At the r²SCAN+rVV10 level, the (10-10) surface plane of Mo3Co3Al2 in R32, no. 155 (10.0 Å film) shows a work function of 4.64 eV.
At the r²SCAN level, Ba3Cr2O8 in R-3m, no. 166 (remark: doubtful: the cells may differ in a second way, such as a distortion that only some of them made, so their differences needn't come from the stated change) shows a density of states within about 0.4 eV of the Fermi level of 0.398 states/eV per atom.
According to GGA-PBEsol, Nb2WCrC2 in P4mm, no. 99 (remark: without LO-TO splitting) has a highest zone-center phonon of 689 cm⁻¹.
At the optPBE-vdW level, Co4GaAl3 in Pmmm, no. 47 shows a density of states within about 0.4 eV of the Fermi level of 0.562 states/eV per atom.
At the CHGNet 0.3.0 (machine-learned potential) level, Sr3As2 in Immm, no. 71 shows a volume of 39.5 Å³ per atom.
According to r²SCAN+rVV10, MoSeTe in Imm2, no. 44 has a lattice constant a of 3.422 Å, a lattice constant b of 27.59 Å and a lattice constant c of 5.907 Å.
At the GGA-PBEsol level, a Ca substitutional on Mg (2-fold site) in BaMg5Au2 in Immm, no. 71 (1 in 20) shows a density of states within about 0.4 eV of the Fermi level of 0.556 states/eV per atom.
At the r²SCAN level, AgCuZn2 in I-4m2, no. 119 shows a density of states within about 0.2 eV of the Fermi level of 0.220 states/eV per atom and a mean Fermi velocity of 12.58 10⁵ m/s.
At the PBEsol+DMFT level, Ru2FeAl in R-3m shows a largest lasting moment of a d shell in the paramagnet of 2.512 μB and a largest instantaneous moment of a d shell of 2.768 μB.
According to GFN1-xTB (tight binding), IrRu8 in C2/m, no. 12 has a volume of 14.1 Å³ per atom.
At the r²SCAN level, CaAu5GaGe in Imm2, no. 44 shows a volume of 19.7 Å³ per atom.
According to GGA-PBEsol, a (010)-cut slab of CaInBr3 (about 14 Å thick, with Li for the outermost In) has a mean distance to the nearest neighbour of 2.767 Å, a height between the outermost atoms of 10.88 Å and a distance from a replaced site to the nearest atom of the rest of the film of 2.511 Å.
At the HSE level, a (100) film of RbCaSb (about 11 Å thick, with Sr for the outermost Ca) shows an ionization energy of 3.17 eV.
At the WC level, the (10-10) surface of Mg3PdAl3Ge2 in P-62m (5.8 Å film) shows a calculated band gap of 0.00 eV.
According to rigid-ion Morse (force field), the (010) surface plane of MgZn2O3 in Cc, no. 9 (4.8 Å film) has a surface energy of 1.29 J/m².
At the vdW-DF-C09 level, the (001) surface plane of Ca3InN3 in Cmcm, no. 63 (7.5 Å film) shows an electron affinity of 2.81 eV.
According to LDA, Ni2AuInSb in P3m1 (remark: doubtful: it includes the strain energy of another functional's geometry) has a formation energy of -0.11 eV per atom.
At the HSE06+D3(BJ) level, the neutral B interstitial in InSb4Te7 in P-3m1, no. 164 (36-atom cell, from the pure elements) (remark: doubtful: it includes the strain energy of another functional's geometry) shows a formation energy of 1.86 eV.
At the WC level, a neutral P vacancy in BiP in P2/m (32-atom cell, Bi-rich) (remark: doubtful: it includes the strain energy of another functional's geometry) shows a formation energy of 1.44 eV.
At the MACE-MPA-0 (machine-learned potential) level, Hf2NiCu3Al2 in P3m1, no. 156 shows a formation energy of -0.41 eV per atom.
According to LDA, a Ge substitutional on Al (site 1 of 2) in Ga2AlAs3 in R3, no. 146 (1 in 8) (remark: doubtful: it includes the strain energy of another functional's geometry) has a substitution energy of 1.66 eV.
At the r²SCAN level, Hf3MoC2N2 in C2, no. 5 shows a density of states within about 0.4 eV of the Fermi level of 0.309 states/eV per atom.
At the r²SCAN level, CuS2 in R-3m, no. 166 shows a density of states within about 0.4 eV of the Fermi level of 0.391 states/eV per atom.
At the GGA-PBEsol level, USb2 in P4/nmm, no. 129 shows a density of states within about 0.4 eV of the Fermi level of 2.171 states/eV per atom and a largest spin moment on one atom of 1.764 μB. In the lab, it shows an ordered moment of 1.9 μB (ZrSiS type, for U).